- tetragonal YbNi$_4$P$_2$ (P4$_2$/mnm, #136), neutral nickel-on-phosphorus antisite defect (Ni$_{\mathrm{P}}$), 28-atom supercell, referenced to the pure elements: PET-OMat-S (machine-learned potential) defect formation energy 2.46 eV
- tetragonal TaWMo(110) slab (I4mm, #107), d$_{slab}$ = 13.5 Å: DFT-r2SCAN surface energy 3.17 J/m2
- tetragonal TaRhAl$_2$ (P4/mmm, #123): DFT-r2SCAN lattice constant a 2.924 Å, lattice constant c 6.938 Å
- GaAl3As4 (I-42m): r²SCAN0 calculated widest gap near the Fermi level 2.912 eV, calculated gap between filled and empty levels 2.912 eV; vs experimental value: Ga0.25Al0.75As (alloy, F-43m): band gap = 2.0 eV (300 K, indirect, Schottky barrier photoresponse)
- Ca$_2$MnI$_6$, substitutional sulfur on the iodine site (S$_{\mathrm{I}}$) in a sheet, sublattice concentration 1/24: MACE-MPA-0 (machine-learned potential) substitution energy 0.67 eV
- weberite-type Ag$_2$Te$_2$O$_7$: N12 calculated band gap 0.00 eV
- hexagonal Ni$_5$Si$_3$ (P6$_3$/mcm, #193), substitutional vanadium on the nickel site (8-fold site), sublattice concentration 1/20: DFT-HSE06 substitution energy 0.65 eV
- rock-salt AgCl (Fm-3m), (001) surface, 10.9 Å film: DFT-r2SCAN ionization energy 5.76 eV; vs experimental value: AgCl (Fm-3m): ionisation energy = 7.55 eV (UPS)
- monoclinic ordered In$_{0.5}$Ga$_{0.5}$Se$_{0.75}$Te$_{0.25}$ (Cm, #8), neutral tellurium vacancy (V$_{\mathrm{Te}}$), 48-atom supercell, referenced to the pure elements: r²SCAN+D3(BJ) defect formation energy 2.47 eV
- hexagonal Nb$_2$CuZn$_3$(10-10) slab (P6$_3$/mmc, #194), d$_{slab}$ = 8.7 Å: DFT-HSE06 density of states within about 0.2 eV of the Fermi level 0.383 states/eV per atom
- tetragonal Au$_4$Cu$_4$Ge(001) slab (I4/mmm, #139), d$_{slab}$ = 3.8 Å: HISS (remark: doubtful: it includes the strain energy of another functional's geometry) surface energy 1.14 J/m2
- Hf4MoPd (P4/mmm): MACE-MPA-0 (machine-learned potential) volume 19.7 Å³/atom